First-principles data

When BN (space group P6_3/mmc, #194) is calculated with r2SCAN+rVV10, the net magnetic moment μ is 0.0 Bohr magnetons per atom. When Ga2Mg4Ca (space group P4_2/mnm, #136) is calculated with r2SCAN, the net magnetic moment μ is 0.0 Bohr magnetons per atom. When TiGeO4 (space group P-42_1m, #113) is calculated with r2SCAN+rVV10, the net magnetic moment μ is 0.0 Bohr magnetons per atom. When OsZr8Hf7O32 (space group P1, #1) is calculated with r2SCAN (remark: the magnetic order is undecided), the net magnetic moment μ is 0.0 Bohr magnetons per atom. We ran r2SCAN on AlZr2B6 (space group P6/mmm, #191) and found that its net magnetic moment μ is 0.0 Bohr magnetons per atom. When V2Co (space group I4/mmm) is calculated with r2SCAN, the net magnetic moment μ is 0.5 Bohr magnetons per atom. When NbSi23O48 (space group P1, #1) is calculated with r2SCAN (remark: the magnetic order is undecided), the net magnetic moment μ is 0.0 Bohr magnetons per atom. When RhSc3O6 (space group R-3, #148) is calculated with r2SCAN, the net magnetic moment μ is 0.0 Bohr magnetons per atom. We ran r2SCAN+rVV10 on In2AuPd (space group Fm-3m, #225) and found that its net magnetic moment μ is 0.0 Bohr magnetons per atom. When Bi2MgTe4 (space group R-3m) is calculated with rev-vdW-DF2, the net magnetic moment μ is 0.0 Bohr magnetons per atom. When Rh5B2 (space group C2/c, #15) is calculated with r2SCAN, the net magnetic moment μ is 0.0 Bohr magnetons per atom. When GaZnNb4C2 (space group P-6m2, #187) is calculated with r2SCAN, the net magnetic moment μ is 0.0 Bohr magnetons per atom.